DFT results

## alpha-aluminium oxide, hydrogen-vacancy pair (H_i–V_O), charge 0, spin 1/2, about C1 symmetry, nucleus: Al with 5 O at 1.87 to 2.02 Å, with the most spin
HSE06 hybrid DFT results
remark: this charge is never the stable one; the isotropic part lacks core polarization
²⁷Al isotropic hyperfine coupling constant: 821 MHz
²⁷Al anisotropic hyperfine constant b (A∥ = a + 2b): 30.1 MHz